{"compound": "HfZr3Se8", "space_group": "P-3m1", "system": "sheet, 1 layer", "method": "HSE06@PBE", "calculated smallest direct gap [eV]": 1.216}
{"compound": "(11-20)-oriented InGaNAs surface", "space_group": "P3m1, No. 156", "system": "7.4 Å slab", "method": "RPBE", "remark": "doubtful: it includes the strain energy of another functional's geometry", "surface energy [J/m2]": -0.25}
{"compound": "NbWS2Se2", "space_group": "P3m1, No. 156", "method": "PBE+D3(BJ)", "remark": "doubtful", "density of states within about 0.4 eV of the Fermi level [states/eV per atom]": 0.380}
{"compound": "Sn2Pt2S7Se", "space_group": "Cm, No. 8", "system": "ultrathin sheet, number of layers: 1", "method": "r²SCAN+D3(BJ)", "calculated smallest direct gap [eV]": 2.188}